According to HSE06 ΔSCF on r2SCAN geometries, an In atom (with a share of the trapped electrons; neighbours O at 2.08, 2.17, 2.34 and 2.34 Å; nearest metal In at 2.73 Å; 3.35 Å from the defect) at an O vacancy holding one H (charge -1; as H on metal; the missing O was bonded to 1 Ga and 3 Zn; nearest metals Zn at 1.7 Å, Zn at 1.8 Å, Zn at 2.3 Å, Ga at 2.8 Å and In at 3.5 Å) in a-InGaZnO (In:Ga:Zn = 1:2:1) (remark: not checked against measurements; a learned potential made the glass; metals trap two of the electrons, and in HSE06 such forms are almost never as stable as charge +1; without the cell's charged background, about 0.2 eV higher per unit of positive charge) has an In 3d binding energy relative to the average for indium in the defect-free film of -0.57 eV.
At the r2SCAN+rVV10//rev-vdW-DF2 level, the reaction 7/2 NiSi(s) + SiH3N(CH3)2(g) → 7/4 Ni2Si(s) + 1/4 Si3N4(s) + 2 SiC(s) + 9/2 H2(g) (remark: not checked against measurements) shows a reaction energy (electronic) of -1.75 eV, a free energy change of the reaction at 200 °C, 1 bar of each gas of -4.02 eV, a free energy change of the reaction at 300 °C, 1 bar of each gas of -4.35 eV and a free energy change of the reaction at 400 °C, 1 bar of each gas of -4.69 eV.
According to ωB97M-V/SMD//B3LYP-D4, the first transition state in the aqueous cleavage of the Al-N bond of Al(OH)2(H2O)-NHAl(OH)2(H2O) (a cluster model of AlN) by acetic acid (3 further explicit waters, etchant at 1 mol/L, a path on which the metal first binds the new group; at this point: Al-O forms) has a Wiberg bond index of the Al–N bond to the leaving group of 0.45, a partial charge on the central Al from IAO population analysis of 1.51 e, an IAO charge on the leaving N of -1.06 e and a forming-bond Al–O Wiberg index of 0.14.
At the r2SCAN-D4/SMD//B3LYP-D4 with no outer waters level, the ligand-exchange equilibrium [MoO2(O2)(H2O)2] + H2O2 ⇌ [MoO(O2)2(H2O)2] + H2O in water (ligand, in any protonation state: peroxide) (remark: not checked against measurements, and ωB97M-V/SMD's mean absolute error on binding constants is 8.1 log units) shows a common logarithm of the reaction equilibrium constant at 25 °C of 7.6.